formula & space group & functional & result \\
\hline
monoclinic In$_2$SbGaAlAs$_5$ & Cm & r²SCAN-L & volume 27.0 Å³/atom \\
Mg3AuN & Pm-3m & TM & calculated band gap 0.00 eV \\